Within r2SCAN, orthorhombic Y<sub>3</sub>Mg<sub>4</sub>Ni<sub>4</sub> (Immm) is found to have a reflectance at 450 nm of 63 %, a reflectance at 550 nm of 59 %, a reflectance at 633 nm of 63 % and a reflectance at 650 nm of 64 %.
trigonal FrK<sub>2</sub>Yb(PO<sub>4</sub>)<sub>2</sub> (P-3m1) was studied in r2SCAN, where its atomic volume equals 15.8 Å³ per atom.
Within r2SCAN, monoclinic ZnTeO<sub>4</sub> (P2/c) is found to have a bulk modulus K of 148 GPa.
Within r2SCAN, orthorhombic Sc<sub>4</sub>TaN<sub>5</sub> (Immm) is found to have an atomic volume of 11.1 Å³ per atom.
Within r2SCAN, tetragonal Sc<sub>2</sub>ZnGe<sub>2</sub> (P4/mbm) is found to have a C<sub>11</sub> of 140 GPa, a C<sub>12</sub> of 69.1 GPa, a C<sub>13</sub> of 68.4 GPa, a C<sub>33</sub> of 164 GPa, a C<sub>44</sub> of 85.4 GPa and a C<sub>66</sub> of 72.6 GPa.
Within r2SCAN, hexagonal BaPd<sub>3</sub>Sn<sub>2</sub> (P6mm) is found to have a bulk modulus K of 85 GPa.
TcIBr3 (Cc) was studied in r2SCAN+rVV10, where its energy above the hull (EAH) equals 6 meV/atom, its cohesion energy equals 2.98 eV per atom, its theoretical density equals 4.99 g/cc and its ΔH<sub>f</sub> (incl. SOC) equals -0.470 eV per atom.
Within r2SCAN, rhombohedral Sc<sub>5</sub>N<sub>4</sub> (R-3m) is found to have a number of interstitial electrons per formula unit of 0.67.
Within r2SCAN shifted to the HSE06 gap, Ni2In-type CaH<sub>2</sub> (P6<sub>3</sub>/mmc) is found to have a static refractive index n(0) of 2.10, a high-frequency dielectric constant ε<sub>∞</sub> of 4.43, a RI at 589 nm of 2.21, a long-wavelength Δn of 0.108, a 589 nm birefringence of 0.146 and a direct absorption edge (α = 1 μm⁻¹) of 3.44 eV.
ferroelectric RbH2PO4 (Fdd2) was studied in r2SCAN, where its bulk modulus K equals 27 GPa.
monoclinic Ag<sub>2</sub>Sn<sub>3</sub>Se<sub>6</sub> (C2/m) was studied in r2SCAN, where its Fermi-level DOS projected onto Ag 4d orbitals (per eV per Ag atom) equals 0.049, its Fermi-level DOS projected onto Sn 5s orbitals (per eV per Sn atom) equals 0.26, its Fermi-level DOS projected onto Sn 5p orbitals (per eV per Sn atom) equals 0.046 and its Fermi-level DOS projected onto Se 4p orbitals (per eV per Se atom) equals 0.26.
tetragonal BaYCo<sub>4</sub>P<sub>4</sub> (P4/mmm) was studied in r2SCAN, where its Fermi-level density of states equals 0.45 per eV per atom.
triclinic GeClF (P1) was studied in r2SCAN+rVV10, where its atomic volume equals 21.5 Å³ per atom.
Within r2SCAN+U, monoclinic Cs<sub>2</sub>InPu<sub>3</sub>O<sub>12</sub> (C2/m) is found to have a formation energy per atom of -2.37 eV per atom.
Within r2SCAN+rVV10, hexagonal LuHCl<sub>2</sub> (P6<sub>3</sub>/mmc) is found to have a number of electrons in occupied 5d states per Lu atom of 1.9, a number of electrons in occupied 4f states per Lu atom of 14, a DOS-weighted average of E − E<sub>VBM</sub> over occupied Lu 4f states of -3.24 eV, a number of electrons in occupied 1s states per H atom of 1.2, a DOS-weighted average of E − E<sub>VBM</sub> over occupied H 1s states of -2.57 eV and a number of electrons in occupied 3p states per Cl atom of 5.3.
Within r2SCAN, TlAc(SeO4)2 (C2/m) is found to have a r2SCAN E<sub>g</sub> w/o SOC of 4.49 eV.
Within r2SCAN, YCuZnIn (F-43m) is found to have a reflectance at 450 nm of 57 %, a reflectance at 550 nm of 62 %, a reflectance at 633 nm of 61 % and a reflectance at 650 nm of 61 %.
Within r2SCAN, tetragonal Sr<sub>2</sub>Ag<sub>3</sub>ZnSn<sub>4</sub> (P-4m2) is found to have a number of electrons in occupied 4d states per Ag atom of 9.8, an occupied Ag 4d band center relative to the Fermi level of -5.21 eV, a number of electrons in occupied 3d states per Zn atom of 10, an occupied Zn 3d band center relative to the Fermi level of -7.41 eV, a number of electrons in occupied 5s states per Sn atom of 1.6 and an occupied Sn 5s band center relative to the Fermi level of -7.32 eV.
Within r2SCAN+rVV10, monoclinic CsBiMgSe<sub>3</sub> (P2<sub>1</sub>/m) is found to have a magnitude of the Bi quadrupole coupling constant of 115 MHz, a highest zero-field quadrupole resonance frequency of the Bi nuclei of 19.1 MHz, an electric field gradient V<sub>zz</sub> at Mg of 0.74 ×10²¹ V/m², a Mg quadrupolar asymmetry parameter η<sub>Q</sub> of 0.43, a magnitude of the Mg quadrupole coupling constant of 3.57 MHz and a highest zero-field quadrupole resonance frequency of the Mg nuclei of 1.04 MHz.
orthorhombic SrAu<sub>6</sub>Zn<sub>6</sub> (Immm) was studied in r2SCAN, where its real part of the dielectric function at 633 nm equals -18 and its imaginary part of the relative permittivity at 633 nm equals 15.
Within r2SCAN, orthorhombic Mg<sub>2</sub>Zn<sub>2</sub>In<sub>3</sub> (Cmmm) is found to have a number of electrons in occupied 3d states per Zn atom of 10, an occupied Zn 3d band center relative to the Fermi level of -7.84 eV, a number of electrons in occupied 5s states per In atom of 1.3, an occupied In 5s band center relative to the Fermi level of -5.18 eV, a number of electrons in occupied 5p states per In atom of 2.3 and an occupied In 5p band center relative to the Fermi level of -3.48 eV.
monoclinic Mg<sub>2</sub>SnNb<sub>2</sub>O<sub>8</sub> (C2/c) was studied in r2SCAN+SOC, where its magnitude of the valence-band spin splitting equals 0.00 meV, its α (VB spin splitting) equals 0.00 eV Å, its conduction-band spin splitting Δ<sub>c</sub> equals 0.00 meV and its spin-splitting parameter α of the conduction band equals 0.00 eV Å.
Within r2SCAN, cubic La<sub>20</sub>Co<sub>8</sub>C<sub>12</sub>Te<sub>7</sub> (Fm-3m) is found to have a largest local spin moment inside an integration sphere of 0.20 Bohr magnetons.
Within HSE06, NbRuAs (F-43m) is found to have a calculated E<sub>g</sub>^dir of 2.45 eV and a calculated band gap with SOC of 1.03 eV.